Computed values

GGA-PBEsol predicts that MoTa3Nb2C3 (molybdenum tantalum niobium carbide) in P3m1, no. 156 has a bulk modulus B of 260 GPa.